* dhcp copper: DFT-PBE density of states at the Fermi energy 0.295 states/eV per atom, ⟨vF⟩ 9.949 10⁵ m/s
* Li5Fe2Ni3O10 (#2): PBE+U volume per atom 9.0 Å^3/atom
* GeZr3O8 (I4/mmm): DFT-r2SCAN (remark: doubtful: it includes the strain energy of another functional's geometry) ΔHf -2.96 eV per atom
* GaAl2P3 (I-4m2), +2% biaxial strain in the (100) plane, other dimensions held: GW (G0W0@PBEsol) calculated band gap 2.21 eV
* TaNbSi2 (R-3m): PET-OMAD-S (machine-learned potential) bulk elastic modulus 160 GPa
* BiSb3S3Te3 (#160), -2% axial strain in the [100] direction: PBE+D3(BJ) ΔE vs. the undeformed cell 1.915 meV per atom, σ (uniaxial, tension positive) -1.116 GPa
* PbZnS2 (#156): rev-vdW-DF2 volume per atom 26.1 Å^3/atom
* Ge2SbGaTe5 (#156), (0001) plane strained biaxially by +0.8%: rev-vdW-DF2 mean density of states in a window of roughly ±0.2 eV centred on EF 0.278 states/eV per atom, ΔE vs. the undeformed cell 0.662 meV per atom, average in-plane stress (tensile positive) 0.514 GPa